First-principles data

| Formula | Symmetry | System | Theory | Remark | Result |
|---|---|---|---|---|---|
| GaAu(100) slab | Pnma | 9.3 Å thin film | PBE | - | DOS near E_F (about ±0.2 eV) 0.381 states/eV per atom |
| Nb3Ta3CN5 | Pm | - | r2SCAN | - | mean separation ⟨d⟩ between nitrogen and its 5 closest neighbors 2.150 Å; mean separation ⟨d⟩ between carbon and its 5 closest neighbors 2.159 Å |
| ordered Sn0.5Ge0.5 | P3m1 | - | r2SCAN | - | DOS near E_F (about ±0.4 eV) 0.123 states/eV per atom |
| zincblende Si0.5Ge0.5(110) slab | - | hydrogen-terminated film, 9.8 Å thick | AM05 | - | E_vac − E_VBM 4.38 eV |
| CrTi3ZrN5 | I4mm | (110) surface, 4.3 Å film | PBEsol | - | DOS near E_F (about ±0.2 eV) 0.476 states/eV per atom; spin polarization P close to the Fermi level -7.96 %; maximum site-projected spin moment 1.377 μ_B |
| wurtzite HgS(10-10) slab | - | 14.4 Å thin film | r²SCAN+D4 | - | EA 5.20 eV |
| ordered AlP0.5Sb0.5(11-20) slab | R3m | 4.1 Å thin film | PBE | - | EA 3.66 eV |
| LiAlS2 | P3m1 | - | HSE03 | - | calculated direct gap E_g,dir 2.363 eV |
| GeSb2Te4 | R3m | neutral Ge vacancy, 28-atom cell | rev-vdW-DF2 | - | average outward displacement of the defect's nearest neighbors -0.030 Å; greatest distance moved by any host atom 0.202 Å |
| ordered Al0.625Ga0.375N | Cm | - | PBE | - | ΔE_mix vs. P63mc GaN and P63mc AlN 4.764 meV per atom |
| Sr3P4(010) slab | Fdd2 | 12.9 Å thin film | PBEsol | - | surface energy 0.60 J/m² |
| body-centered cubic Nb | - | neutral H interstitial defect (H_i), 32-atom cell, chemical potentials of the pure elements | r²SCAN+SOC | doubtful: it includes the strain energy of another functional's geometry | defect formation energy -0.51 eV |